First-principles data

At the GGA-PBEsol level, In2SnSe [Pmn21] shows a calculated energy gap of 0.00 eV.
At the GGA-PBEsol level, CuPtF6 [P-31c] shows a calculated energy gap of 0.00 eV.